First-principles data

Formula & Case & Method & Remark & C_Q(¹⁷O) [MHz] \\
\hline
non-crystalline InGaZnO₄ & O atom (bonded to 2 Ga and 1 Zn at 1.83 to 1.94 Å), non-defective cell, melt-quench realization 4 & r²SCAN with semicore states & such values missed their lab check; a learned potential made the glass & 6.10 \\